{"compound": "triclinic Al3AuFe3Cs4H18", "space_group": "P-1", "system": "(0 1 0)-oriented surface, no spin", "method": "r²SCAN+rVV10", "surface energy [J/m²]": 0.36}
{"compound": "monoclinic Rb2Hf3O8", "space_group": "C2/m", "method": "DFT-HSE06", "calculated band gap [eV]": 3.18}
{"compound": "rhombohedral Ti2CoCaO6", "space_group": "R3", "method": "r²SCAN+U", "remark": "without LO-TO splitting", "top optical phonon [cm⁻¹]": 802}
{"compound": "tetragonal BeSiP2", "space_group": "I-42d", "method": "r²SCANh", "volume [Å³ per atom]": 16.6}